Simulation summary

DFT (r2SCAN) predicts that 197Au Mössbauer spectroscopy of CuAuO2 (P63/mmc) has an electric quadrupole splitting at the gold nucleus of -2.51 mm/s, a Vzz(Au) of -23.7 ×10²¹ V/m² and an electric field gradient asymmetry η at the gold nucleus of 0.00.

r2SCAN shifted to the HSE06 gap gives Li4CuOsO6 (C2) a refractive index at 589 nm of 1.05.

r2SCAN with HSE06 band edges predicts that Hf-site Sc (Sc_Hf) in cubic trihafnium tetranitride (chemical potentials set by the host's decomposition products) has an E_f(q = 0, EF = E_VBM) of 1.59 eV and an E_f(q = -1, EF = E_VBM) of 1.60 eV.

DFT (r2SCAN) gives Ba2CoIrGa6 (R-3m) a Vzz(Ir) of -2.84 ×10²¹ V/m², an electric field gradient asymmetry η at the iridium nucleus of 0.00, an Ir quadrupolar coupling magnitude of 56.1 MHz and a highest-frequency Ir NQR line of 28.1 MHz.

r2SCAN with spin–orbit coupling predicts that holes in In4Se3S (P63mc) (remark: The undoped crystal's own electrons and holes change the coefficient by 10 μV/K or more up to 10¹⁸ per cm³ at 900 K, and the second set's often at heavier doping and lower temperature too. Those values hang on the gap, and on giving electrons and holes the same relaxation time. r2SCAN usually makes a gap too narrow. HSE06 gives these bands a gap of 1.25 eV) has a thermoelectric power at 600 K and a carrier density of 1e+21 cm⁻³ of 33 μV/K.

DFT (r2SCAN) gives Ba4IrGa3 (Pmm2) a Vzz(Ir) of 17.3 ×10²¹ V/m², an electric field gradient asymmetry η at the iridium nucleus of 0.83, an Ir quadrupolar coupling magnitude of 340 MHz and a highest-frequency Ir NQR line of 189 MHz.

r2SCAN with spin–orbit coupling predicts that Ti3Fe4P4 (Immm) has a magnetocrystalline anisotropy K of 0.059 MJ/m³ and an E_MCA of 0.012 meV per magnetic atom.

r2SCAN with spin–orbit coupling predicts that Nb2MnGa3 (R-3m) has a magnetocrystalline anisotropy K of 0.26 MJ/m³ and an E_MCA of 0.15 meV per magnetic atom.

DD-RSH-CAM predicts that interstitial H in ZnTiF6 (R-3) has a donor level (1+/0) below Ec of 2.40 eV and an acceptor level (0/1-) below Ec of 0.81 eV.

DFT (r2SCAN) predicts that Zr3IrAl3 (Cmcm) has an average Ir Bader charge of -3.37 e and an average Al Bader charge of -0.10 e.

r2SCAN+rVV10 predicts that KAu2UI8 (P-1) has an Au quadrupolar coupling magnitude of 360 MHz and a highest-frequency Au NQR line of 194 MHz.

HSE06 with spin–orbit coupling predicts that Sr2Cu2ZnO2Se2 (I4/mmm) has a σa/τ (undoped, 900 K) of 5.5e-05 ×10¹⁸ per Ω m s and an undoped electrical conductivity over relaxation time along the c axis at 900 K of 5.2e-05 ×10¹⁸ per Ω m s.

r2SCAN+rVV10 predicts that Rb8I3Cl4 (C2/m) has a magnetic moment of 0.00 μ_B/atom.

DFT (r2SCAN) predicts that Ag4AuZn10 (C2/m) has a Vzz(Au) of 17.9 ×10²¹ V/m², an electric field gradient asymmetry η at the gold nucleus of 0.22, an Au quadrupolar coupling magnitude of 237 MHz and a highest-frequency Au NQR line of 119 MHz.

DFT (r2SCAN) predicts that SrPtAuIn (R3m) has a Vzz(Pt) of 19.5 ×10²¹ V/m² and an electric field gradient asymmetry η at the platinum nucleus of 0.00.

r2SCAN+rVV10 gives Hg2AuInS4 (I-42m) an Au quadrupolar coupling magnitude of 57.1 MHz and a highest-frequency Au NQR line of 28.6 MHz.

r2SCAN with spin–orbit coupling gives CrNi4Cu (P4/mmm) an E_MCA of 0.092 meV per magnetic atom.

r2SCAN with HSE06 band edges predicts that a vacant O site (Va_O) in zircon-type lutetium vanadate (I41/amd) (under the most favorable growth conditions for the defect) (remark: further charges may be stable) has a formation energy (EF = Eg/2) of 0.09 eV.

r2SCAN shifted to the HSE06 gap predicts that CsGaH2 (Pnma) has a direct-transition absorption coefficient α(589 nm) of 11 per μm.

DFT (r2SCAN) gives Ti2PtAuAl2 (P-6m2) a Curie temperature (Tc) of 65 K, a mean-field estimate of the ordering temperature of 221 K, a Weiss temperature of 221 K, a magnon stiffness of 115 meV Å² and an exchange stiffness constant Aex of 0.84 pJ/m.

r2SCAN with spin–orbit coupling predicts that Mn6FeRu (Cmmm) has a Fe orbital moment for magnetization along the b axis of 0.048 μB, a Ru orbital moment for magnetization along the b axis of 0.004 μB, a μ_orb of Fe (spins ∥ c) of 0.048 μB and a μ_orb of Ru (spins ∥ c) of 0.005 μB.

r2SCAN with spin–orbit coupling predicts that tritin tetraoxide (Pbam) (remark: The undoped crystal's own electrons and holes change the coefficient by 10 μV/K or more up to 10¹⁸ per cm³ at 900 K, and the second set's often at heavier doping and lower temperature too. Those values hang on the gap, and on giving electrons and holes the same relaxation time. r2SCAN usually makes a gap too narrow. HSE06 gives these bands a gap of 1.77 eV) has an intrinsic Seebeck coefficient along the b axis at 600 K of -179 μV/K.

hybrid DFT (HSE06) predicts that interstitial Y in Y3AlO6 (Cmc21) has an acceptor level (0/1-) below Ec of 0.64 eV.

DFT (r2SCAN) predicts that YRh4B4 (P42/nmc) has an ε1 at 633 nm of 0.12.